DFT results

| formula | symmetry | system | method | remark | net spin magnetic moment per cell [μ_B] | largest on-site spin moment [μ_B] |
|---|---|---|---|---|---|---|
| yttrium oxytungstate | P4$_{2}$/mnm | strontium dopant on an yttrium site (Sr$_{\mathrm{Y}}$), 1 in 8 | WC | doubtful | 0.120 | 0.019 |